With DFT-PBEsol, we obtain for a (110) slab of B2 AlY (15.1 Å film) a mean distance to the nearest neighbour of 3.075 Å, a distance between the film's outermost nuclei of 13.00 Å and a shortest distance between two atoms of 3.059 Å.

With DFT-PBEsol, we obtain for a (100) slab of NaLi2AgI4 [I-42m] (13.2 Å film) a mean distance to the nearest neighbour of 2.752 Å, a distance between the film's outermost nuclei of 13.10 Å and a shortest distance between two atoms of 2.597 Å.

With DFT-PBEsol, we obtain for a (100) slab of Fe4ZnGa [C2/m] (10.5 Å film) a mean distance to the nearest neighbour of 2.379 Å, a distance between the film's outermost nuclei of 8.935 Å and a shortest distance between two atoms of 2.296 Å.

With DFT-r2SCAN, we obtain for the (110) surface of VMnFeCo [F-43m] (4.0 Å film) (remark: doubtful) a mean distance to the nearest neighbour of 2.406 Å, a distance between the film's outermost nuclei of 2.293 Å and a shortest distance between two atoms of 2.353 Å.

Calculations on a (100) slab of Sn2HgS3 [I4/mmm] (7.9 Å film) with DFT-r2SCAN yield a mean distance to the nearest neighbour of 2.586 Å, a distance between the film's outermost nuclei of 7.378 Å and a shortest distance between two atoms of 2.402 Å.

With DFT-PBEsol, we obtain for a (110) slab of Pt4NiAg [P4/mmm] (5.8 Å film) a mean distance to the nearest neighbour of 2.631 Å, a distance between the film's outermost nuclei of 4.153 Å and a shortest distance between two atoms of 2.510 Å.

Calculations on a (0001) thin film of Ta5Mo2 (about 13 Å thick ({111} on the underlying cubic axes), with Nb for the outermost Ta) with DFT-PBEsol yield a mean distance to the nearest neighbour of 2.666 Å, a height between the outermost atoms of 11.59 Å and a distance from a replaced site to the nearest atom of the rest of the film of 2.584 Å.

Calculations on a (11-20) slab of CsZnAs [P-6m2] (6.3 Å film) with DFT-HSE06 yield a mean distance to the nearest neighbour of 2.758 Å, a distance between the film's outermost nuclei of 5.326 Å and a shortest distance between two atoms of 2.312 Å.

With DFT-r2SCAN, we obtain for a (110) slab of Nb4Ru5Zn [P4/mmm] (4.4 Å film) a mean distance to the nearest neighbour of 2.509 Å, a distance between the film's outermost nuclei of 2.548 Å and a shortest distance between two atoms of 2.441 Å.

Calculations on a (110) slab of Ti2TaMn [P4/mmm] (16.8 Å film) with DFT-r2SCAN yield a mean distance to the nearest neighbour of 2.590 Å, a distance between the film's outermost nuclei of 14.67 Å and a shortest distance between two atoms of 2.460 Å.

Calculations on a (11-20) slab of SrAuAs [P-6m2] (8.8 Å film) with DFT-r2SCAN yield a mean distance to the nearest neighbour of 2.705 Å, a distance between the film's outermost nuclei of 6.855 Å and a shortest distance between two atoms of 2.466 Å.

Calculations on an isolated sheet of ordered Hf0.6Zr0.4Se2 [C2/m] (1 layer) with HSE06+D3 yield a mean distance to the nearest neighbour of 2.668 Å, a height between the outermost atoms of 3.144 Å, a lattice constant a of 3.762 Å and a lattice constant b of 32.53 Å.

With DFT-r2SCAN, we obtain for a (110) slab of HfTiAuCu [P4mm] (11.6 Å film) a mean distance to the nearest neighbour of 2.681 Å, a distance between the film's outermost nuclei of 9.417 Å and a shortest distance between two atoms of 2.619 Å.

With DFT-r2SCAN, we obtain for a (100) slab of SrMg2Zn2 [I4/mmm] (8.8 Å film) a mean distance to the nearest neighbour of 2.780 Å, a distance between the film's outermost nuclei of 6.449 Å and a shortest distance between two atoms of 2.508 Å.

With DFT-HSE06, we obtain for a (010) slab of LuYO4 [Cm] (3.6 Å film) a mean distance to the nearest neighbour of 1.872 Å, a distance between the film's outermost nuclei of 1.994 Å and a shortest distance between two atoms of 1.454 Å.

Calculations on a (110) slab of TaV2W3 [P4/mmm] (8.8 Å film) with DFT-r2SCAN yield a mean distance to the nearest neighbour of 2.614 Å, a distance between the film's outermost nuclei of 6.743 Å and a shortest distance between two atoms of 2.555 Å.